[RPBE ΔSCF on r2SCAN+rVV10 geometries] H/Ru(0001) (1 ML, fcc hollow), surface Ru atom (bonded to 2 H and 9 Ru; level with the adsorbate-free surface's top heavy atom; one of 3 alike) beside reacted ZrCp(NMe2)3 (turned into C11H24N3Zr (with H from the slab, with no bond to the surface)), adsorbed at an areal density of 0.99/nm² (remark: its lab check passed, but had no case like this; other products may be lower): Ru 3d5/2 XPS peak position on a Fermi-referenced binding-energy scale calibrated with one measured line = 279.73 eV, Ru 3d5/2 binding energy shift relative to the substrate peak = -0.27 eV